DFT results

Crystal; Space group; Method; EFG tensor eigenvalue Vzz for Ag [×10²¹ V/m²]; EFG asymmetry parameter η at the Ag site; EFG tensor eigenvalue Vzz for Mg [×10²¹ V/m²]; EFG asymmetry parameter η at the Mg site; Mg quadrupolar coupling constant CQ (absolute value) [MHz]; Highest zero-field quadrupole resonance frequency of the Mg nuclei [MHz]
Ag₂MgF₅; Pbcn, no. 60; r2SCAN meta-GGA; -6.61; 0.45; -0.73; 0.05; 3.54; 1.06